compound  space group  case  method  remark  result
hydroxylated (-111) surface of monoclinic HfO2, bearing 2.3 terminal and 2.3 bridging OH groups per square nanometre  -  reaction CoCp(CO)2 → Co(C5H5)(CO)* + CO (neutral ligand's displacement), 1.31 nm² slab cell  transition-state theory on rev-vdW-DF2//r2SCAN+rVV10  not checked against measurements; a spin crossing wasn't calculated; its electronic state is in doubt; the barrier may be largely the molecule's release from another site; the products lie above the transition state  log10 of the reaction rate per free site in s⁻¹ from the gas at 1 Torr and 100 °C -9.9; log10 of the reaction rate per free site in s⁻¹ from the gas at 1 Torr and 200 °C -7.7; log10 of the reaction rate per free site in s⁻¹ from the gas at 1 Torr and 300 °C -6.2; log10 of the reaction rate per free site in s⁻¹ from the gas at 1 Torr and 400 °C -5.1; log10 k (s⁻¹) for barrier crossing from the adsorbed state, 100 °C -5.8; log10 k (s⁻¹) for barrier crossing from the adsorbed state, 200 °C -1.6
wurtzite AlN  -  Ge substitutional on Al next to a Zr substitutional on Al, ground-state structure at each charge state q  HSE  not checked against measurements  change in defect formation energy at -1.5% volumetric strain under hydrostatic deformation, charge state 0 299 meV; change in defect formation energy at +1.5% volumetric strain under hydrostatic deformation, charge state 0 -293 meV; formation enthalpy change of the defect in charge state 0 with -2% equibiaxial strain in the (001) plane 493 meV; formation enthalpy change of the defect in charge state 0 with +2% equibiaxial strain in the (001) plane -518 meV; change in defect formation energy at -1% strain under uniaxial stress along [100] for charge state 0, most favorable orientation 78 meV; change in defect formation energy at +1% strain under uniaxial stress along [100] for charge state 0, most favorable orientation -107 meV
shorted PbTiO3 FeCAP (P4mm phase, (001) orientation) with RuO2-terminated SrRuO3(001) on both sides  -  t = 17 cation planes, PbO termination, cubic SrRuO3 perovskite electrodes at the film's in-plane lattice constant, abrupt monodomain slab, complete Ca substitution of the film's top terminal cation plane, P away from the top, planes counted from the top  r2SCAN+rVV10  not checked against measurements  mean QTAIM charge of the cations in cation plane 7 1.44 e; mean QTAIM charge of the cations in cation plane 8 2.31 e; mean QTAIM charge of the cations in cation plane 9 1.44 e; mean QTAIM charge of the cations in cation plane 10 2.31 e; mean QTAIM charge of the cations in cation plane 11 1.44 e; mean QTAIM charge of the cations in cation plane 12 2.31 e
interstitial Ir in a-SiOₓ with stoichiometry parameter x = 1.5  -  total charge +1, sample mean over the set of cells  HSE06 on r2SCAN geometries  not checked against measurements; the glass is a bond-switching model; an electronic state is unsure; a lower path may be missing  migration energy barrier to a distance of 10 Å, referenced to the lowest site 4.75 eV
CdI2-type HfS2  -  Re substitutional on Hf  r2SCAN+rVV10  -  Bader charge of the Re atom in charge state +2 1.49 e; Bader charge of the Re atom in charge state +1 1.47 e; Bader charge of the Re atom in charge state 0 1.39 e; Bader charge of the Re atom in charge state -1 1.21 e; Bader charge of the Re atom in charge state -2 1.03 e; Bader charge of the Re atom in charge state -3 0.89 e
Na and Y co-doped wurtzite ZnO (8.33% and 8.33% of cation sites, respectively)  -  zero pressure, single Zn40Na4Y4O48 SQS realization, uniform (no nucleation or domain walls) switching through the layered hexagonal structure  HSE06 on r2SCAN+rVV10 geometries  not checked against measurements  ferroelectric switching barrier 81.0 meV per formula unit
β-Si3N4  -  O substitutional on N next to an O interstitial, 3-fold Si-coordinated N site, mean distance 1.73 Å, total magnetic moment 1 μB for q = 0 and 0 μB for q = -1  HSE  -  acceptor level (0/-) above Ev 1.29 eV; acceptor level (0/-) below Ec 4.47 eV
amorphous In-Ga-Zn oxide (In:Ga:Zn = 3:2:1)  -  Zn atom (bonded to 4 O; to 5 O without the defect; 3.69 Å from the defect) at an O vacancy (charge 0; the missing O was bonded to 1 In, 2 Ga and 1 Zn; nearest metals In at 1.6 Å, Ga at 1.6 Å, Ga at 2.7 Å, Zn at 3.1 Å and Ga at 3.2 Å)  LAK on r2SCAN geometries  such values missed their lab check; a learned potential made the glass; the structure isn't a minimum in HSE06  C_Q (e²qQ/h) of ⁶⁷Zn 23.9 MHz
gaseous InFCl  -  name: chlorofluoroindium  binary-encounter-Bethe (BEB) theory on G0W0 levels//ωB97X-D3(BJ)  not checked against measurements  electron-impact total ionization cross section (TICS) at 10 eV 0.0256 Å²; electron-impact total ionization cross section (TICS) at 12 eV 0.199 Å²; electron-impact total ionization cross section (TICS) at 15 eV 1.21 Å²; electron-impact total ionization cross section (TICS) at 20 eV 3.08 Å²; electron-impact total ionization cross section (TICS) at 30 eV 5.55 Å²; electron-impact total ionization cross section (TICS) at 50 eV 7.92 Å²
4H-SiC  P63mc  Tc on Si's site, 4H polytype, charge 0, spin 1/2, on the quasi-cubic site of Si, about C1 symmetry, nucleus: C with 3 Si at 1.87 to 1.88 Å and 1 Tc at 2.04 Å, 2.04 Å from the atom with the most spin  HSE  -  ¹³C Fermi contact term a -14.3 MHz; b(¹³C) (where A∥ = a + 2b) 1.72 MHz; spin density integrated over the atom's Voronoi cell 0.010 electrons; s-orbital spin population in the atom's PAW sphere -0.002 electrons; l = 1 component of the spin population in the atom's PAW sphere -0.005 electrons
amorphous oxide of In and Zn in the atomic ratio 1:5  -  Zn atom (bonded to 5 O; 3.67 Å from the defect) at an O vacancy (charge +2; the missing O was bonded to 1 In and 3 Zn; nearest metals Zn at 2.4 Å, Zn at 2.5 Å, Zn at 2.7 Å, Zn at 3.1 Å and In at 3.1 Å)  r²SCAN  such values missed their lab check; a learned potential made the glass; includes a lasting rearrangement of the glass  C_Q (e²qQ/h) of ⁶⁷Zn -19.6 MHz; quadrupolar asymmetry parameter ηQ 0.68
Al(CH3CH(CH2)CH3)Cl adsorbate on the Ni2Al3(10-11) slab with a terminating Al layer  -  -  r2SCAN+rVV10//rev-vdW-DF2  the same calculation in rev-vdW-DF2 missed its lab check  formation energy taking Al(s), CH4(g), HCl(g) and H2(g) as the reference states 0.33 eV
H-covered (0001) surface of GaN  -  reaction N2H4(g) + H* → N2H3* + H2(g) (exchange with a surface group; the molecule's H atom bonds to the surface group's H atom, and the rest of the molecule stays on the surface) at a surface Ga atom, θ_H = 0.75 ML, cell area 1.05 nm²  rev-vdW-DF2//r2SCAN+rVV10  not checked against measurements  ΔE_ads before reaction (negative if bound) -1.69 eV; E(separated products) − E(separated reactants) -1.19 eV; reaction energy from separated reactants to adsorbed products, before desorption -1.35 eV; desorption energy of the volatile product 0.16 eV
cubic RuSi  Pm-3m, no. 221  Br at a vacancy trap on the Ru sublattice, Br coordination: 8 Si + 4 Ru, vacancy E_f included, Br ref.: HBr with H2 evolved, Ru ref.: pure element  RPBE on rescaled r2SCAN geometries  not checked against measurements  solution energy without ZPE correction 7.84 eV; heat of solution with the ZPE correction calculated in r2SCAN 7.85 eV
the reaction Ni(Me-amd)2* → Ni(CH3NC(CH3)NCH2)(Me-amd)* + H* on Al/Ni-terminated NiAl(110) precovered with 21.9 Ni per nm²  -  1.64 nm² cell, Me-amd: N,N'-dimethylacetamidinate  rev-vdW-DF2  this method missed its lab check on clean surfaces' barriers; the surface itself rearranges; the program warned about an electronic state  activation barrier relative to the adsorbed reactant 0.61 eV
oxidation of Si(OH)3-H at its Si-H bond by HF-containing aqueous H2O2  -  3 additional explicit water molecules, 1 M preassociated etchant, stepwise oxidation  PBE0-D3(BJ)/SMD//B3LYP-D4  this method missed its lab check  effective activation Gibbs energy at 25 °C (maximum rise above the lowest preceding minimum, reactants included) 96.2 kJ/mol; log10 of the Eyring rate constant per bond (s⁻¹) at 25 °C and 1 M preassociated etchant -4.1
orthorhombic Hf0.5Zr0.5O2(100) on amorphous SiO2  -  O atom (bonded to 1 Si at 1.64 Å, 1 Hf at 2.15 Å and 1 Zr at 2.21 Å; 3.0 Å from the defect's centre; 0.1 Å into the orthorhombic Hf0.5Zr0.5O2 from the interface) at an O vacancy with added F (charge +1; 0.7 Å into the orthorhombic Hf0.5Zr0.5O2 from the interface) in a stack  HSE06 ΔSCF  atoms' shifts narrowly missed their lab check; one small model of the interface; the alloy is an ordered stand-in  ΔEB(O 1s) relative to the mean defect-free o-Hf0.5Zr0.5O2 line 0.84 eV
reaction Ir(MeCp)(cod)* + O* → Ir(cyclo[CH2CH2CHCHCH2CHCHCH])(MeCp)* + OH* on Ir(100)  -  cod: 1,5-cyclooctadiene  harmonic transition-state theory on r2SCAN+rVV10//rev-vdW-DF2  the same calculation in rev-vdW-DF2 missed its lab check on barriers  log10 of the forward rate constant in s⁻¹ at 200 °C, per site at unit coverages 3.3; log10 of the forward rate constant in s⁻¹ at 300 °C, per site at unit coverages 5.0; log10 of the forward rate constant in s⁻¹ at 400 °C, per site at unit coverages 6.1
amorphous Ga2O3  -  O atom (of a hydroxyl; neighbours Ga at 1.88 Å (which has 4 O), Ga at 1.96 Å (5 O); H at 0.982 Å; 0.98 Å from the defect) at interstitial H (charge +1; as a hydroxyl; nearest metals Ga at 2.5 Å, Ga at 2.5 Å, Ga at 2.7 Å, Ga at 2.9 Å and Ga at 3.1 Å), 1 eV broadening, energy scale calibrated to ZnO's measured peak  LAK with a full core hole on r2SCAN geometries  such values missed their lab check; a learned potential made the glass  photon energy at which the O K-edge absorption cross section first reaches 0.25 Mb 534.21 eV; intensity-weighted mean energy of the O K-edge absorption (528–548 eV) 540.05 eV; energy of the 1st of 4 peaks in the oxygen K-edge X-ray absorption spectrum 535.6 eV; position of the 2nd of 4 oxygen K-edge absorption peaks 537.1 eV; O K-edge photoabsorption peak location (no. 3 of 4) 544.2 eV; position of the 4th of 4 absorption peaks at the O K edge 547.2 eV
hydroxylated (0001) surface of wurtzite ZnO with 5.6 bridging OH groups per nm²  -  Hf atom (bonded to 3 N and C, and to 2 O of the surface) of intact adsorbed HfCp(NMe2)3, θ = 0.92 nm⁻²  r2SCAN+rVV10  the slab has an unscreened polarization field; partly dissociated, with a bond stretched by over 18%; a bond of the surface opens  minimum Hf–N bond length 2.07 angstrom; maximum Hf–N bond length 2.31 angstrom; bond distance R(Hf–C) 2.46 angstrom; shortest adsorbate–surface Hf–O distance 2.17 angstrom; longest Hf–O bond length to the surface 2.19 angstrom; height along the surface normal, measured from the adsorbate-free slab's topmost heavy atom 1.9 angstrom
a-InGaZnO (In:Ga:Zn = 1:4:1)  -  O atom (neighbours Ga at 1.81 Å (which has 4 O), Ga at 1.85 Å (4 O), Zn at 1.99 Å (5 O)), pristine structure from quench run 1, 1 eV line broadening, absolute energy scale set by the measured peak of ZnO  r2SCAN with half a core hole  not checked against measurements; a learned potential made the glass  peak absorption cross section at the oxygen K edge (1st peak out of 2) 1.25 Mb; O K-edge XAS intensity at the top of peak 2 of 2 (as a cross section) 0.70 Mb
surface-hydroxylated bixbyite-structured Y2O3(111) bearing 3.1 bridge-bonded OH per nm²  -  C atom (in C2H5S; bonded to 3 H and C) of reacted EtSH (split into C2H5S (on Y) and H (on O)), θ = 0.52 nm⁻²  PBEsol ΔSCF on r2SCAN+rVV10 geometries  not checked against measurements; other products may be lower  C 1s XPS chemical shift from C bound to 3 H and one C in gas-phase CH3CH2SH -1.81 eV
CO2 adsorbed on the Rh(100) surface  -  -  detailed balance with unit sticking on r2SCAN+rVV10//rev-vdW-DF2  the same calculation in rev-vdW-DF2 missed its lab check on binding energies  log10 k_des(200 °C) in s⁻¹ 8.4; log10 k_des(300 °C) in s⁻¹ 9.8; log10 k_des(400 °C) in s⁻¹ 10.7
Ru(0001), with a quarter layer of O in hcp hollows (2×2)  -  Cr atom (bonded to 6 C, and to 3 Ru of the surface) of intact adsorbed Cr(CO)6, coverage 0.99 per nm²  RPBE ΔSCF on r2SCAN+rVV10 geometries  not checked against measurements; at best metastable, as a reacted form is lower; less sure for a transition metal in a compound  XPS chemical shift of Cr 2p3/2 vs. Cr bonded to 6 C in Cr(CO)6(g) (adsorbate-free surface work function added) -2.05 eV
the reaction TaF5* → TaF4* + F* on Al-terminated Al3Ta(110) precovered with 7.2 CH3 per nm²  -  1.4 nm² cell  r2SCAN+rVV10//rev-vdW-DF2  the same calculation in rev-vdW-DF2 missed its lab check on clean surfaces' barriers; the layer has a lower arrangement that the search missed; the saddle has no imaginary mode on a rigid slab; the layer rearranges into a lower form than its reference  change in apparent activation energy relative to the clean surface, both measured from the gas phase 1.42 eV
dissociative ionization of gaseous Cr(CO)5(NH3) by electron impact to give Cr(CO)4(NH3) + CO⁺ + 2 e⁻  -  -  r2SCAN-D4//ωB97X-D3(BJ)  not checked against measurements  thermochemical threshold at 0 K 15.55 eV
bare cubic TaN(100)  -  recoil ejection of Ta from the surface, primary knock-on atom Ta, 0.35 Å deeper than the outermost atom, 5 Ta–N bonds to the slab, directed along the normal toward vacuum, 0.77 nm² cell, 0 K  r²SCAN  -  mean length of its Ta-N bonds to the surface before the kick 2.20 angstrom; q(Ta) of the kicked atom (Bader partitioning, before recoil) 1.84 e; average net atomic charge (Bader) per N atom bonded to it before the recoil is applied -1.74 e
amorphous SiOₓ with x = 1.5 (modelled as Si44O66)  -  reaction Si-O + HCl → Si-Cl + H-O of one molecule with one Si-O bond, at one 1.63 Å bond picked as typical, with the attacked Si bonded to 4 O, and the leaving O to 2 Si at an angle of 156° to the bond  r2SCAN+rVV10  this method missed its lab check on reaction energies; the glass is a bond-switching model  ΔrG at 25 °C and gas partial pressures of 1 bar each 1.44 eV; ΔrG at 400 °C and gas partial pressures of 1 bar each 2.02 eV; ΔrG at 900 °C and gas partial pressures of 1 bar each 2.76 eV
bare rutile TiO2(110)  -  ordered monolayer of the carboxylic acid C11H5F17O2 (R-COOH → RCOO* + H*, R = 1H,1H,2H,2H-perfluorodecyl, H* on a surface anion), 3.49 molecules per nm², 2 per cell  optB88-vdW on rev-vdW-DF2 geometries  not checked against measurements; sensitive to the slab's thickness; protons moved, so the layer isn't quite the equation's product  SAM formation energy per molecule vs the unfunctionalized surface and gas-phase precursor (negative if exothermic) -2.77 eV
clean rutile SnO2(110) surface after O → 2 F exchange at 1.6 O sites per nm²  -  lateral cell area of 1.29 nm²  rev-vdW-DF2//r2SCAN+rVV10  sensitive to the slab's thickness  shift of the vacuum level from the unmodified surface, relative to the potential deep in the slab 0.60 eV
amorphous oxide of Ga and Zn in the atomic ratio 1:1  -  Zn atom (bonded to 3 O and 2 H; to 4 O without the defect; 1.76 Å from the defect) at an O vacancy holding two H (charge 0; as two H on metals; the missing O was bonded to 2 Ga and 1 Zn; nearest metals Ga at 1.8 Å, Zn at 2.0 Å, Zn at 3.0 Å, Zn at 3.1 Å and Ga at 3.2 Å)  LAK on r2SCAN geometries  such values missed their lab check; a learned potential made the glass; includes a lasting rearrangement of the glass  C_Q (e²qQ/h) of ⁶⁷Zn 33.9 MHz
α-SiO2 (cristobalite) (101) functionalized with 4.9 NH2 groups per nm²  -  etch step (*O)SiF3 + H2O(g) → *OH + SiF3(OH)(g) (H2O breaking the last Si-O back bond; once the site has reacted with 2 HF), periodic slab with a lateral area of 1.63 nm²  HSE06-D3(BJ)//r2SCAN+rVV10 with a ωB97M-V cluster correction  not checked against measurements; a better way to the gas may need less; the surface is metastable, as it has a lower form  E_des of the gaseous product 0.83 eV